Q: What does B3LYP-D4/C-PCM with 12 explicit outer waters give for [MoCl3(OH)(H2O)2]- (solvent: water) (octahedral coordination, spin quartet)?
A: The average molybdenum–chlorine bond length is 2.488 Å, the average Mo–O distance to the hydroxo ligands is 2.055 Å, the average Mo–O_w bond distance is 2.188 Å, the count of donated hydrogen bonds to outer-sphere water is 5 and the number of HOH···solute hydrogen bonds from the outer waters is 6.

Q: What does B3LYP-D4/C-PCM with 12 explicit outer waters give for aqueous [MoCl5(H2O)]⁻ (octahedral, triplet)?
A: The average molybdenum–chlorine bond length is 2.411 Å, the average Mo–O_w bond distance is 2.022 Å, the count of donated hydrogen bonds to outer-sphere water is 2 and the number of HOH···solute hydrogen bonds from the outer waters is 6.

Task: estimate the B3LYP-D4/C-PCM with 12 explicit outer waters result for [MoCl3(H2O)3](aq) (octahedral coordination, spin quartet).
Answer: average molybdenum–chlorine bond length 2.448 Å, average Mo–O_w bond distance 2.184 Å, count of donated hydrogen bonds to outer-sphere water 6 and number of HOH···solute hydrogen bonds from the outer waters 4

Task: estimate the B3LYP-D4/C-PCM with 12 explicit outer waters result for aqueous [MoO2Cl(OH)(H2O)2] (octahedral, singlet).
Answer: average molybdenum–chlorine bond length 2.460 Å, mean Mo–O(oxido) bond length 1.713 Å, average Mo–O distance to the hydroxo ligands 1.887 Å, average Mo–O_w bond distance 2.234 Å, count of donated hydrogen bonds to outer-sphere water 5 and number of HOH···solute hydrogen bonds from the outer waters 3

Q: What does B3LYP-D4/C-PCM with 12 explicit outer waters give for aqueous [MoCl2(H2O)4]⁺ (octahedral, quartet)?
A: The average molybdenum–chlorine bond length is 2.463 Å, the average Mo–O_w bond distance is 2.152 Å, the count of donated hydrogen bonds to outer-sphere water is 8 and the number of HOH···solute hydrogen bonds from the outer waters is 4.